Computed values

- 2H-carborundum in P63mc, started as wurtzite: PET-OMAD-S (machine-learned potential) E − E(P63mc, form 1) 4.66 meV/atom